Computed values

| Crystal | Space group | Case | Functional | Remark | Result |
|---|---|---|---|---|---|
| adsorbate-free Ru (0001) facet | - | N atom (bonded to H and 2 C, and to Ru of the surface) of intact adsorbed HNEtMe, adsorbed at an areal density of 0.99/nm² | RPBE ΔSCF on r²SCAN+rVV10 geometries | its lab check passed, but had no case like this | core-level N 1s binding energy (from the Fermi level, calibrated to one measured line) 399.74 eV |
| alpha-quartz SiO2 | P3221 | potassium-gallium pair (K_i–Ga_Si), charge +1, spin 1/2, about C1 symmetry, nucleus: O with 2 Si at 1.60 to 1.63 Å, 2.52 Å from the atom with the most spin | HSE06 | HSE06, which gave the structure, may spread the hole too far | net p spin on the atom (in its PAW sphere) 0.059 electrons |
| As2Se3 | C2/m | tantalum interstitial (Ta_i), using elemental reference phases for the atomic chemical potentials | rev-vdW-DF2 with HSE06 band edges | a lower state may be missing; the guest may have taken a host atom's site; not checked against measurements | formation energy with Fermi level in mid gap -0.01 eV; most stable charge with Fermi level in mid gap 3 e |
| amorphous In-Ga-Zn oxide (In:Ga:Zn = 2:1:1) | - | O atom (bonded to 4 In; 3.75 Å from the defect) at interstitial H (charge -1; as a hydroxyl; nearest metals Zn at 2.6 Å, In at 2.7 Å, In at 3.0 Å, In at 3.1 Å and In at 3.1 Å) | r2SCAN | not checked against measurements; a learned potential made the glass; metals trap two of the electrons, and in HSE06 such forms are almost never as stable as charge +1; includes a lasting rearrangement of the glass; without the cell's charged background, about 0.2 eV higher per unit of positive charge; with the core hole its sign may differ | initial-state O 1s binding-energy shift (relative to its element's mean in the defect-free film) -0.20 eV; initial-state O 1s binding-energy shift (relative to the same atom without the defect) -0.22 eV |
| a-Ga-Zn-O (cation ratio Ga:Zn = 5:1) | - | Ga atom (bonded to 5 O; 2.89 Å from the defect) at an O vacancy with one H 2.9 Å away (charge -1; as H on metal; the missing O was bonded to 3 Ga; the metals nearest to the vacant site are Ga at 1.6 Å, Ga at 1.6 Å, Ga at 2.1 Å, Ga at 3.4 Å and Ga at 3.4 Å) | r2SCAN | such values missed their lab check; a learned potential made the glass; metals trap two of the electrons | quadrupole coupling C_Q of ⁷¹Ga -18.2 MHz; field-gradient asymmetry η 0.62 |
| (-111) surface of β-ZrF4 | - | reaction Zr* + 4 F* + 2 H(Me2amd)(g) → Zr vacancy + ZrF2(Me2amd)2(g) + 2 HF(g) (Me2amd = N,N'-dimethylacetamidinate) at a top Zr atom (originally bonded to 6 F), cell area 1.80 nm² | r²SCAN+rVV10 | this method missed its lab check on which materials etch | overall reaction energy per atom removed 3.57 eV |
| Pt replacing one Si atom near the interface of the SiO2/Si(001) stack after H addition | - | located in Si, interface 1 at a distance of 3.6 Å | HSE06 | one site in one model | net spin moment (charge state -2) 1 μB; largest Hirshfeld spin of one atom, on Pt (charge state -2) 0.24 μB |
| regular C–O bond in the interfacial region of SiO2 on 4H-SiC(1-100) | - | 0.4 Å into the amorphous SiO2 from interface 1, total charge 0, reaction: C-O + H2 → C-H + H-O | r²SCAN+rVV10 + transition-state theory with a kT/h prefactor | one path at one site in one model; may include a change elsewhere in the stack; not checked against measurements | log10 of the zero-point-corrected forward rate per second (at 125 °C) -18.0; log10 of the zero-point-corrected forward rate per second (at 400 °C) -5.2; log10 of the zero-point-corrected reverse rate per second (at 125 °C) -35.3; log10 of the zero-point-corrected reverse rate per second (at 400 °C) -15.4 |
| interstitially incorporated Ti in amorphous Si3N4 | - | charge state +3, averaged over the lowest-energy site in each cell | r2SCAN | this method missed its lab check; a learned potential made the glass; the guest binds to a flaw of the glass in some cells | distance from Ti to its nearest atom 1.96 Å |
| alpha-quartz GeO2 | P3121 | F on O's site next to Si on Ge's site, charge 0, spin 1/2, about C1 symmetry, nucleus: Ge with 3 O at 1.77 to 1.78 Å, with the most spin | HSE06 | this charge is never the stable one; the isotropic part lacks core polarization | isotropic ⁷³Ge hyperfine coupling a -769 MHz; axial ⁷³Ge hyperfine coupling b (A∥ = a + 2b) -19.9 MHz |
| zinc blende Si0.5Ge0.5 | F-43m | vacancy-phosphorus pair (V_Ge–P_Si), ordered compound, not a random alloy, M_tot(q = -1) = 0 μB, M_tot(q = -2) = 1 μB | DD-r²SCAN | the same atoms are lower as another defect | transition level above valence band (-1/-2) 1.00 eV; transition level below conduction band (-1/-2) 0.10 eV |
| LaCl3 (10-10) surface | - | reaction La* + 3 Cl* + Htfac(g) → La vacancy + LaCl2(tfac)(g) + HCl(g) (tfac = trifluoroacetylacetonate) at a top La atom (originally bonded to 8 Cl), cell area 1.96 nm² | RPBE//r²SCAN+rVV10 | r2SCAN+rVV10 missed its lab check on which materials etch | overall reaction energy per atom removed 1.82 eV |
| elementary step AlH(CH3)Cl* + * → AlH(CH3)* + Cl* on NiAl(100) with Al termination | - | - | optB88-vdW//rev-vdW-DF2 | this method puts whole depositions too far uphill | reaction energy (each species adsorbed separately) -0.25 eV |
| ClF3 on 1 ML Cl-capped Si(111) (one Cl atop each top Si) | - | coverage 0.87 per nm², reacted: split into Cl (on Si), 2 × F (on Si) and SiFCl2 (with Cl2Si from the surface, unbound), 3 Cl-F bonds opened | r²SCAN+rVV10 | not checked against measurements; other products may be lower | reactive adsorption energy from the gas (negative if exothermic) -9.09 eV |
| a (111) superlattice of perovskite SrZrO3 and BaZrO3 | - | 1 and 1 cation planes in turn, stress-free, space group Pmn21, pseudocubic axes a ≤ b ≤ c | PBEsol | not checked against measurements | mean polar displacement of Zr along a 0.000 Å; mean polar displacement of Zr along b 0.011 Å; mean polar displacement of Zr along c 0.011 Å |
| hydroxylated (001) surface of monoclinic HfO2 with 7.6 bridging OH groups per nm² | - | C atom (bonded to 3 H and C; 4.4 Å above the adsorbate-free surface's top heavy atom) of intact adsorbed acetylacetone (enol), adsorbed at an areal density of 0.95/nm² | PBEsol ΔSCF on r²SCAN+rVV10 geometries | its lab check passed, but had no case like this; at best metastable, as a reacted form is lower | core-level C 1s binding energy (from the vacuum level of the adsorbate-free surface, calibrated to one measured line) 290.86 eV |
| amorphous InGaZnO4 with 6.9 OH per nm² | - | band of the skeletal bend at C bonded to three C and N (mixed with the skeletal bend at SiH2 bonded to N and O; the 3rd highest in wavenumber of 3 such; one mode per cell) at the reacting site before the step O-SiH2(NHtBu)* + H2O → O-SiH2(OH)* + tBuNH2 (earlier: SiH2(NHtBu)2 binds at O-H and loses NHtBu as tBuNH2), 1.2 nm² cell | PBEsol | not checked against measurements; one small patch, and a learned potential made the glass | infrared intensity (per cell, field normal to the surface) 0.2 km/mol |
| aqueous cleavage of the Ge-Si bond of Ge(OH)2-Si on an edge of a ten-atom cage cut from silicon and capped with H, as on a (100) face, with Si elsewhere (a cluster model of SiGe) by water | - | 3 additional explicit water molecules, pure water, direct pathway without an adduct | LC-ωPBE-D3(BJ)/SMD//B3LYP-D4 | this method missed its lab check; no saddle was found, so a constrained structure stands in for it | Gibbs energy of the first transition state relative to the separated reactants (Ge-O forms, Ge-Si breaks and H transfer, 25 °C) 149.2 kJ/mol |
| 3C-SiC(001) (2×1), H-covered apart from the site | - | reaction SiH3* → SiH2* + H* (decomposition of an adsorbed fragment; the group's H moves to a surface Si atom that is bonded to its site) at the two atoms of one dimer (Si-SiH3 and bare Si), surface supercell of 1.52 nm² | r²SCAN+rVV10 | - | zero-point correction to the activation barrier -0.11 eV; zero-point correction to the reaction energy -0.03 eV |
| one scandium atom incorporated on the nickel sublattice of NiSi at 4.0 Å below the Ni/Si-terminated (111) face | - | indices refer to a cell with b < a < c | r²SCAN+rVV10 on rescaled rev-vdW-DF2 geometries | the same calculation in rev-vdW-DF2 missed its lab check on pure metals; metastable, as a structure with a displaced host atom lies lower | substitution energy (Sc taken from solid Sc, Ni returned to ferromagnetic solid Ni) 2.05 eV |
| bare GaSb(110) surface | - | reaction P (adatom) + Sb (top layer) → P (top layer) + Sb (adatom) (incorporation of an adatom), surface supercell of 1.58 nm² | RPBE//r²SCAN+rVV10 | not checked against measurements; includes a rearrangement of the surface | incorporation energy (negative if favourable) -0.27 eV |
| hydroxylated (0001) surface of hexagonal La2O3 with 10.0 OH groups per nm² | - | Si atom (in Cl2HSi; bonded to H and 2 Cl, and to O of the surface) of reacted SiHCl3 (split into Cl2HSi (on O) and Cl (on La)), adsorbed at an areal density of 0.83/nm² | r²SCAN+rVV10 | one of several forms of this termination; the surface is metastable, as it has a lower form; other products may be lower | bond length Si-H 1.48 Å; shortest bond length Si-Cl 2.06 Å; longest bond length Si-Cl 2.07 Å; bond length Si-O (to the surface) 1.58 Å; height above the adsorbate-free surface's top heavy atom 1.6 Å |
| aqueous Si(OH)2F-OSi(OH)3 + F⁻ reaction (Si–O cleavage, SiO2 cluster model) | - | no additional explicit waters, 1 M etchant, associative pathway | DLPNO-CCSD(T)/CBS//B3LYP-D4 plus ωB97M-V/SMD solvation | this method missed its lab check; the change with temperature is unreliable; with so few waters the barrier may be far off | log10 of the Eyring rate per bond in s⁻¹ (80 °C, 1 mol/L of etchant) 3.0 |
| H-transfer step from adsorbed CH2CHCH to the Rh(100) surface, CH2CHCH* → CHCHCH* + H* | - | - | rev-vdW-DF2 | - | C-H distance in the transition state (breaking bond) 1.59 Å; magnitude of the transition state's imaginary frequency (rigid slab) 765 cm-1; net Bader charge on the adsorbate in the transition state -0.32 e; zero-point correction to the forward barrier -0.11 eV |
| reaction Ir(C2H4)(Cp)* → Ir(C2H4)* + (Cp)* on Ir(100) | - | - | rev-vdW-DF2 | this method missed its lab check; an adsorbate's ring lies on the surface, and has nearly left its metal | activation barrier from the adsorbed reactant 0.67 eV |
| alpha-Al2O3 | R-3c | magnesium-germanium pair (Mg_Al–Ge_Al), charge -1, spin 1/2, about C3 symmetry, nucleus: Al with 6 O at 1.83 to 1.99 Å, 2.83 Å from the atom with the most spin, mean of 3 alike | r²SCAN on HSE06 geometries | this charge is never the stable one; the isotropic part lacks core polarization | isotropic ²⁷Al hyperfine coupling a -4.07 MHz; axial ²⁷Al hyperfine coupling b (A∥ = a + 2b) 0.47 MHz |
| gaseous AlH(iBu) | - | name: hydrido(isobutyl)aluminium | binary-encounter-Bethe (BEB) theory on Hartree-Fock orbitals with an ωB97M-V threshold | this method missed its lab check | peak total electron-impact ionization cross section 14.7 Å² |
| SiHCl3* dissociating into SiHCl2* and Cl* on Ru/Si-terminated RuSi (CsCl type) (110) precovered with 2.1 trimethylenemethane per square nanometre | - | 0.97 nm² cell, tmm: trimethylenemethane | RPBE//rev-vdW-DF2 | not checked against measurements; it may split as it lands | reaction energy (each species adsorbed separately) -0.63 eV |
| indium-doped diamond (Fd-3m, 3.12% of C sites substituted, 5.5×10²¹ cm⁻³) | - | periodically doped with neutral impurities, r2SCAN cell parameters from before doping, excluding SOC | TASK on r²SCAN geometries | not checked against measurements; its carriers are neither clearly free nor bound | shift of the conduction band edge on doping (aligned at the host's cores) 0.207 eV; spectral weight kept by the conduction band edge 73 %; share of the conduction band edge on In 5.2 % |
| RhAl | Pm-3m | Br_i diffusion, Br2 atmosphere at 1 bar, treated as a dilute solid solution with no compound precipitation | r²SCAN + harmonic transition-state theory | not checked against measurements; the small cell strains the interstitial, raising its energy; the small cell strains the saddle, raising its energy | log10 of the permeability in atoms/(m s) (100 °C) -120.5; log10 of the permeability in atoms/(m s) (400 °C) -59.0; log10 of the permeability in atoms/(m s) (800 °C) -30.5 |
| MgZnO2 (Pmc21) with Ta on 6.25% of the Mg sites (1.3×10²¹ cm⁻³) | - | ordered alloy, periodic array of neutral dopants, at the undoped r2SCAN lattice, site symmetry 1, no spin-orbit coupling | HSE06 on r²SCAN geometries | not checked against measurements; another form is close in energy, and other methods may prefer it | shift on doping of the lowest level into which the valence band edge splits -0.235 eV; spectral weight of the lowest level into which the valence band edge splits 18 %; shift on doping of the second-lowest level into which the valence band edge splits 0.003 eV; spectral weight of the second-lowest level into which the valence band edge splits 57 % |
| gaseous CCl3I | - | name: trichloroiodomethane | binary-encounter-Bethe (BEB) theory on G0W0 levels//ωB97X-D3(BJ) | not checked against measurements | electron-impact ionization rate coefficient (Maxwellian electrons, kT = 2 eV) 4.8e-16 m³/s; electron-impact ionization rate coefficient (Maxwellian electrons, kT = 3 eV) 4e-15 m³/s; electron-impact ionization rate coefficient (Maxwellian electrons, kT = 5 eV) 2.6e-14 m³/s; electron-impact ionization rate coefficient (Maxwellian electrons, kT = 10 eV) 1.3e-13 m³/s |